cubic lithium antimonide [Fm-3m, #225]; vdW-DF-C09; bulk modulus 35 GPa
rhombohedral InSbO2 [R-3m, #166]; PET-OMAD-S (machine-learned potential); volume 16.6 Å³ per atom
cubic NaSrIn3P4 [P-43m, #215], +2% equibiaxial strain in (001); PBE; volume 29.0 Å³ per atom
tetragonal GeBiAsTe4 [I-4m2, #119]; AM05; volume 29.7 Å³ per atom
rhombohedral SnHgSeTe [R3m, #160]; PW91 (remark: doubtful: it includes the strain energy of another functional's geometry); energy of formation -0.20 eV per atom
orthorhombic MoWO5 [Cmcm, #63]; PET-OMAD-S (machine-learned potential); volume 17.5 Å³ per atom
tin(II) sulfide, sheet, uniaxially strained by +3.2% along a shortest lattice vector; PBEsol (remark: doubtful: the k-points may have missed a band edge, or a crossing of bands); electron affinity 3.42 eV
triclinic InAl2GaP3Sb [P1, #1]; PBEsol; energy of formation -0.31 eV per atom
orthorhombic CaPb2Zr3O9 [Amm2, #38]; PBEsol; energy of formation -2.79 eV per atom
Bi2Te2Se, sheet, under an in-plane biaxial strain of +0.8%; PBEsol; ionization potential 5.51 eV
RuCo [R-3m]; PBEsol; density 11.12 g/cm³; mean distance to the nearest neighbour 2.549 Å; lattice constant a 2.583 Å; lattice constant c 12.40 Å; mean distance from the Co site to its 12 nearest neighbours 2.566 Å
MnPC [Pmm2]; revTPSS; density of states within about 0.2 eV of the Fermi level 0.420 states/eV per atom; spin polarisation near the Fermi level -36.57 %; largest spin moment on one atom 3.221 μB
monoclinic CsO3Cl [P21/m, #11]; LDA (remark: doubtful); hole mass (harmonic mean over directions) 3.662 m_e
WMoS2Se2 [P-6m2]; PBEsol+D3(BJ)-ATM; bulk modulus 73 GPa
cubic ZnPb3 [Fm-3m, #225]; PBE; lattice constant a 7.722 Å; density 9.910 g/cm³; mean distance to the nearest neighbour 3.344 Å
monoclinic Lu2GaAlO6 [Cm, #8]; r²SCAN; density 7.673 g/cm³; mean distance to the nearest neighbour 1.927 Å; lattice constant a 12.17 Å; lattice constant b 3.237 Å; lattice constant c 5.974 Å; β of the conventional cell 93.53 °
hexagonal TaNbC2 [P-6m2, #187]; PET-OMat-S (machine-learned potential) (remark: without LO-TO splitting); top optical phonon 657 cm⁻¹
TiCl3, sheet; r²SCAN; ionization potential 5.50 eV
rhombohedral cobalt(III) fluoride [R-3c, #167]; RPBE; net moment 0.97 μB per atom
wurtzite indium(III) arsenide; GFN1-xTB (tight binding); bulk modulus 53 GPa [experiment: InAs (zincblende, F-43m): bulk modulus = 57.9 GPa]
B2NAs [R3m]; PBE; density 4.620 g/cm³; mean distance to the nearest neighbour 1.726 Å; lattice constant a 3.033 Å; lattice constant c 14.96 Å; mean distance from the As site to its 4 nearest neighbours 1.979 Å
HfSn2O6 [P-3m1]; PBEsol; volume 10.9 Å³ per atom
hexagonal GeSiO4 [P63, #173], under uniaxial strain of +3% in the [0001] direction; PBEsol; calculated band gap 4.18 eV
hexagonal lithium cesium sulfate [P63, #173]; PBE; static permittivity 6.1